DFT results

Compound  Method  Remark  Bond dissociation enthalpy (BDE) at 298 K [kJ/mol]
gas-phase reaction HfBr(OMe)3 → Hf(OMe)3 + Br  CCSD(T)//PBE0-D3(BJ)  not checked against measurements  455.9